Simulation summary

formula & symmetry & theory & mean distance from the Ge site to its 3 nearest neighbours [Å] \\
\hline
monoclinic Ba2SbGeAs & P21/m & r²SCAN & 2.698 \\
monoclinic Ge2Te5 & C2/m & r²SCAN & 2.742 \\